DFT results

Task: estimate the PET-OMat-S (machine-learned potential) result for MoWAl (Cmcm, no. 63) (remark: without LO-TO splitting).
Answer: highest optical phonon frequency at Γ 341 1/cm

Task: estimate the SevenNet-l3i5 (machine-learned potential) result for MgZrIrRh (F-43m, no. 216) (on the lattice of MgTiIrRh) (remark: without LO-TO splitting).
Answer: highest optical phonon frequency at Γ 318 1/cm

Task: estimate the HSE06 result for In<sub>2</sub>Al<sub>4</sub>P<sub>3</sub>As<sub>3</sub> (P3m1, no. 156) (+1% biaxial strain in the (0001) plane) (remark: without LO-TO splitting).
Answer: highest optical phonon frequency at Γ 460 1/cm

Q: What does r2SCAN give for MgCd<sub>2</sub>Zn<sub>4</sub>O<sub>7</sub> (Cm, no. 8) (+1% biaxial strain in the (001) plane, other dimensions held) (remark: without LO-TO splitting)?
A: The highest optical phonon frequency at Γ is 545 1/cm.

Task: estimate the r2SCAN result for HfNH (F-43m, no. 216) (remark: without LO-TO splitting).
Answer: highest optical phonon frequency at Γ 1192 1/cm

Q: What does AM05 give for SiPtO<sub>4</sub> (P2/m, no. 10) (remark: without LO-TO splitting)?
A: The highest optical phonon frequency at Γ is 843 1/cm.

Task: estimate the PBEsol result for Zr3N2 (R3m) (remark: without LO-TO splitting).
Answer: highest optical phonon frequency at Γ 520 1/cm

Task: estimate the HSE06 result for IrRhZnSn (F-43m, no. 216) (remark: without LO-TO splitting).
Answer: highest optical phonon frequency at Γ 193 1/cm